DFT results

| crystal | space group | case | functional | result |
|---|---|---|---|---|
| Cd1 Te5 Zn4 | I-4, no. 82 | - | DFT-r2SCAN | enthalpy of formation -0.6 eV/atom |
| Ge3 Sc2 Zn1 | Amm2, no. 38 | treated as non-magnetic | DFT-r2SCAN | density 5.72 g/cm³; crystal binding energy relative to isolated atoms 4.03 eV/atom; density of states at the Fermi level 0.54 per eV per atom |